Simulation summary

1. monoclinic In2 S2 Te2 Zn1 (#5): r2SCAN+rVV10 shifted to the HSE06 gap calculated energy difference ΔE (absorption onset minus band gap) 0.37 eV, direct absorption edge (α = 10 μm⁻¹) 2.71 eV, direct contribution to the absorption coefficient at 589 nm 2.2 per μm, photovoltaic efficiency limit of a 0.5 μm film from direct optical transitions 23.4 %